C49 titanium disilicide, Sᵢ defect; DFT (r2SCAN); volume change on inserting one S atom: 26.5 Å^3; difference in total cell magnetic moment (with minus without one interstitial S atom): 0.00 μ_B